Simulation summary

rhombohedral GeSb2Te4 in R-3m, rhombohedral, substitutional I impurity at the Te site (I_Te) (next to 3 Ge and 3 Te), sublattice concentration 1/16
functional: revTPSS
N(E) within ~0.4 eV of EF: 0.447 states/eV per atom

hexagonal Ti2NAs in P63/mmc, hexagonal
functional: vdW-DF-cx
N(E) within ~0.4 eV of EF: 0.380 states/eV per atom